First-principles data

formula; space group; case; method; remark; gallium-69 contact hyperfine constant [MHz]; anisotropic part (A∥ − a_iso)/2 of the ⁶⁹Ga hyperfine interaction [MHz]
GaN; -; Ga-site Ag (AgGa), charge 0, spin 1, about Cs symmetry, nucleus: Ga with 4 N at 1.94 to 1.95 Å, 1.94 Å from the atom with the most spin, mean of 2 alike, the lower in axial coupling's size of 2 such; r2SCAN on HSE06 geometries; "the isotropic part lacks core polarization; in a test radical the isotropic part was over 25% off the all-electron value"; -32.3; -0.43
β-Ga2O3; C2/m; Be on Ga's site next to Ti on Ga's site, charge +1, spin 1/2, on the Ga site with 4 O at a mean 1.84 Å and the Ga site with 6 O at a mean 2.00 Å, about Cs symmetry, nucleus: Ga with 6 O at 1.91 to 2.10 Å, 2.1 Å from the atom with the most spin, mean of 2 alike; PBEsol on HSE06 geometries; the isotropic part lacks core polarization; -51.1; -0.88
GaAs; -; N–Se complex (NAs–SeAs), charge 0, spin 1/2, about Cs symmetry, nucleus: Ga with 4 As at 2.45 to 2.47 Å, 7.61 Å from the atom with the most spin, mean of 2 alike; PBEsol on HSE06 geometries; "this charge is never the stable one; the cell is far too small for this state; rough, as it's sensitive to the k-mesh; the isotropic part lacks core polarization"; 143; 1.85